Simulation summary

When a free-standing (100) film of 5 cation layers cut from polar orthorhombic (Pca21) ZrO2 (polar axis c, bare) is calculated with HSE06 on r2SCAN+rVV10 geometries (remark: not checked against measurements; it may have no barrier to the lower form; only metastable; the k-mesh can miss a band edge), the electron affinity (from the bulk band edge, mean of both faces) is 3.01 eV.

When an antipolar o-Hf$_{0.5}$Zr$_{0.5}$O$_2$ (001) film (Pbca, freestanding, 6 cation layers thick) (indexed on a 10.0 × 5.2 × 5.1 Å cell, Hf and Zr in alternate planes, at -3% biaxial strain, bare) is calculated with one-shot HSE06 on r2SCAN+rVV10 orbitals and geometries (remark: not checked against measurements; the k-mesh can miss a band edge), the electron affinity (from the bulk band edge, mean of both faces) is 2.20 eV.

When an unsupported ($\bar{1}$11) nanosheet comprising 5 cationic layers of m-HfO$_2$ (P21/c) (with 2 × (O replaced by NH) on each face per 44 Å² cell) is calculated with one-shot HSE06 on r2SCAN+rVV10 orbitals and geometries (remark: not checked against measurements; sensitive to the arrangement of H; the k-mesh can miss a band edge), the electron affinity (from the bulk band edge, mean of both faces) is 1.07 eV.